Simulation summary

According to DFT (r2SCAN), wolframite-type GaTaO4 in P2/c has an atomic volume of 10.6 A^3/atom.

At the DFT (r2SCAN) level, WMoZn2C in P3m1 shows an atomic volume of 13.3 A^3/atom.